| crystal | space group | case | method | remark | result | experiment |
|---|---|---|---|---|---|---|
| manganese | Im-3m | - | PBEsol | doubtful | average DOS within approximately ±0.4 eV of the Fermi level 2.030 states/eV per atom | - |
| Hf2Ti2NbN5 | R3m | Zr substituting for Hf (site 1 of 2), 25% Zr | LDA | - | average DOS within approximately ±0.4 eV of the Fermi level 0.375 states/eV per atom | - |
| VNb2N3 (vanadium niobium nitride) | P-62m | - | PBEsol | - | average DOS within approximately ±0.4 eV of the Fermi level 0.163 states/eV per atom | - |
| Si2CGe | Pmm2 | neutral native germanium interstitial (Ge_i), 32-atom cell | GFN1-xTB (tight binding) | doubtful | average DOS within approximately ±0.4 eV of the Fermi level 0.152 states/eV per atom | - |
| Ta3Nb2C5 (tantalum niobium carbide) | Immm | - | optB88-vdW | doubtful | average DOS within approximately ±0.4 eV of the Fermi level 0.334 states/eV per atom | - |
| dihafnium sulfide | P6_3/mmc | neutral hafnium vacancy (V_Hf), 24-atom cell | rSCAN | doubtful | average DOS within approximately ±0.4 eV of the Fermi level 0.409 states/eV per atom | - |
| B2 cobalt aluminide | - | neutral antisite aluminum on the cobalt sublattice (Al_Co), 32-atom cell | PBE | doubtful: the average over energy may be far from the value at the Fermi level itself, and can even change the other way | average DOS within approximately ±0.4 eV of the Fermi level 0.495 states/eV per atom | - |
| intermetallic Li2AgSn | F-43m | magnesium-on-silver substitution (Mg_Ag), 1 in 8 | PBE | - | average DOS within approximately ±0.4 eV of the Fermi level 0.255 states/eV per atom | - |
| YCo5 | P6/mmm | - | PBEsol | - | average DOS within approximately ±0.4 eV of the Fermi level 1.376 states/eV per atom; spin polarisation near the Fermi level -71.78 %; max. atomic spin moment ms 1.571 μB | ordered moment 1.77 μB (CaCu5 type, for Co, 2c site, neutron diffraction) |
| Hf2SSe2Te | P3m1 | - | PBE+D3(BJ) | doubtful | average DOS within approximately ±0.4 eV of the Fermi level 0.180 states/eV per atom | - |
| Ba2CuO2Se | P4/mmm | - | PW91+U | doubtful | average DOS within approximately ±0.4 eV of the Fermi level 0.252 states/eV per atom | - |
| rock-salt HfN | Fm-3m | neutral N vacancy, 32-atom cell | PBE | - | average DOS within approximately ±0.4 eV of the Fermi level 0.323 states/eV per atom | - |
| Hf2TaNb2CN4 | Cm | - | PBE | - | average DOS within approximately ±0.4 eV of the Fermi level 0.355 states/eV per atom | - |
| Sn4Ge10SiC | Pm | - | LDA | - | average DOS within approximately ±0.4 eV of the Fermi level 0.165 states/eV per atom | - |
| TaWSe2Te2 | P3m1 | - | SCAN | doubtful: the average over energy may be far from the value at the Fermi level itself, and can even change the other way | average DOS within approximately ±0.4 eV of the Fermi level 0.410 states/eV per atom | - |
| intermetallic MgCuAl2 | Cmcm | neutral native aluminum interstitial (Al_i), 32-atom cell | PBEsol | - | average DOS within approximately ±0.4 eV of the Fermi level 0.267 states/eV per atom | - |
| FePd | R-3m | Ni substituting for Fe, 1 in 16 | PBEsol | - | average DOS within approximately ±0.4 eV of the Fermi level 0.939 states/eV per atom; spin polarisation near the Fermi level -60.92 %; net magnetic moment of the simulation cell (spin only) 48.27 μB; max. atomic spin moment ms 2.880 μB | - |
| WTi3Si4 (tungsten titanium silicide) | Pmm2 | scandium-on-titanium substitution (Sc_Ti) (site 1 of 3), 1 in 12 | PBEsol | - | average DOS within approximately ±0.4 eV of the Fermi level 0.577 states/eV per atom | - |
| HfZrN2 | P4/mmm | under +1% of biaxial strain in the (001) plane | PBE | - | average DOS within approximately ±0.4 eV of the Fermi level 0.309 states/eV per atom | - |
| hexagonal close-packed titanium | - | - | PBEsol | - | average DOS within approximately ±0.4 eV of the Fermi level 1.254 states/eV per atom | - |
| Ti2ReRu | Fm-3m | - | optB88-vdW | - | average DOS within approximately ±0.4 eV of the Fermi level 0.636 states/eV per atom | - |
| 4Hc-tantalum diselenide | - | chlorine-on-selenium substitution (Cl_Se) (site 2 of 4), 1 in 24 | PBE+D3(BJ) | doubtful | average DOS within approximately ±0.4 eV of the Fermi level 0.628 states/eV per atom | - |
| FeCoP (iron cobalt phosphide) | P-62m | - | PBEsol | doubtful: the average over energy may be far from the value at the Fermi level itself, and can even change the other way | average DOS within approximately ±0.4 eV of the Fermi level 0.669 states/eV per atom; spin polarisation near the Fermi level -53.50 % | - |
| TaMoS2Se2 | P-6m2 | bismuth-on-tantalum substitution (Bi_Ta), 1 in 4 | PBEsol | - | average DOS within approximately ±0.4 eV of the Fermi level 0.285 states/eV per atom | - |
| V3Co2NiSi3 (vanadium cobalt nickel silicide) | P3m1 | palladium-on-nickel substitution (Pd_Ni), 1 in 4 | r2SCAN | doubtful | average DOS within approximately ±0.4 eV of the Fermi level 0.373 states/eV per atom; spin polarisation near the Fermi level 40.28 %; net magnetic moment of the simulation cell (spin only) 4.051 μB; max. atomic spin moment ms 0.881 μB | - |
| intermetallic Ti2NbAl9 | C2/m | manganese-on-titanium substitution (Mn_Ti), 1 in 6 | PBEsol | - | average DOS within approximately ±0.4 eV of the Fermi level 0.358 states/eV per atom; spin polarisation near the Fermi level 3.47 %; net magnetic moment of the simulation cell (spin only) 1.92 μB; max. atomic spin moment ms 2.074 μB | - |
| TaNbC2 (tantalum niobium carbide) | P4/mmm | neutral tantalum vacancy (V_Ta), 32-atom cell | PBEsol | - | average DOS within approximately ±0.4 eV of the Fermi level 0.319 states/eV per atom | - |
| Ga2NP | P3m1 | neutral native nitrogen interstitial (N_i), 36-atom cell | LDA | - | average DOS within approximately ±0.4 eV of the Fermi level 0.148 states/eV per atom | - |
| alpha-molybdenum diboride | P6/mmm | - | r2SCAN | - | average DOS within approximately ±0.4 eV of the Fermi level 0.482 states/eV per atom | - |
| intermetallic FeCo4Ni | P3m1 | under +1% of biaxial strain in the (0001) plane | rSCAN | - | average DOS within approximately ±0.4 eV of the Fermi level 0.741 states/eV per atom; spin polarisation near the Fermi level -65.00 %; max. atomic spin moment ms 2.794 μB | - |
| Ga2NAs | P3m1 | neutral gallium vacancy (V_Ga) (4-fold site), 36-atom cell | r2SCAN | - | average DOS within approximately ±0.4 eV of the Fermi level 0.131 states/eV per atom | - |
| Hf3O (hafnium oxide) | R-3c | selenium-on-oxygen substitution (Se_O), 1 in 8 | r2SCAN | - | average DOS within approximately ±0.4 eV of the Fermi level 0.465 states/eV per atom | - |